Simulation summary

## fluorinated monoclinic HfO2(001) with 7.6 × 10¹⁴ bridging F atoms/cm², surface Hf atom (bonded to 4 O and 2 F, and to O of the adsorbate; 1.0 Å below the adsorbate-free surface's top heavy atom; one of 2 alike) beside reacted Si(OEt)4 (split into C6H15O3Si (on Hf and O) and C2H5O (on Hf)), coverage 0.95 per nm²
r²SCAN+rVV10 results
remark: one of several forms of this termination; the surface is metastable, as it has a lower form; other products may be lower
shortest Hf–O bond length: 1.93 angstrom
Hf-O bond length (max): 2.29 angstrom
shortest Hf–F bond length: 2.11 angstrom
Hf-F bond length (max): 2.18 angstrom
surface–adsorbate Hf–O bond length: 2.33 angstrom